crystal; system; theory; remark; result
amorphous SiO2 with 4.1 OH/nm²; "H2O adsorbed on a full inhibitor layer of methanesulfonic acid (bound by MeSO3H + OH* → CH3SO3* + H2O; 3.4 per nm²), 1.45 nm² surface unit cell"; transition-state theory on HSE06-D3(BJ)//r2SCAN+rVV10; "r2SCAN+rVV10 missed its lab check on layers' densities and losses; one patch of a glass that a learned potential made; the slab has a lower form"; "k_B T² d ln k_des/dT for molecular desorption at 250 °C 0.46 eV; 150 °C rate constant for desorption as the intact molecule, as log10(k/s⁻¹) 9.8; 250 °C rate constant for desorption as the intact molecule, as log10(k/s⁻¹) 10.9; 350 °C rate constant for desorption as the intact molecule, as log10(k/s⁻¹) 11.5; 450 °C rate constant for desorption as the intact molecule, as log10(k/s⁻¹) 12.0"
bare W(110); "(cyclopentadienyl)tris(dimethylamido)hafnium adsorbed on a full inhibitor layer of benzotriazole (bound by benzotriazole → C6H5N3*; 2.0 per nm²), less one molecule per cell,, 1.48 nm² cell"; transition-state theory on r2SCAN+rVV10; "not checked against measurements; with estimated vibrations"; "k_B T² d ln k_des/dT for molecular desorption at 250 °C 2.50 eV; log10 of the prefactor of molecular desorption in s⁻¹ at 250 °C 24.0; 150 °C rate constant for desorption as the intact molecule, as log10(k/s⁻¹) -5.8; 250 °C rate constant for desorption as the intact molecule, as log10(k/s⁻¹) 0.0; 350 °C rate constant for desorption as the intact molecule, as log10(k/s⁻¹) 3.8"